Simulation summary

r²SCAN+rVV10 run on PbPtSe3 [Pnma, no. 62] finished: mass density = 9.05 g/cc, cohesive energy (E_coh) = 3.95 eV per atom
r²SCAN+rVV10 run on Hg3Te2I2 [C2], (011) surface finished: surface energy γ = 0.27 J m-2